Sr$_2$NiCu (R3m), (11$\bar{2}$0) surface, 4.2 Å slab by HSE06 → density of states within about 0.2 eV of the Fermi energy 0.627 states/eV per atom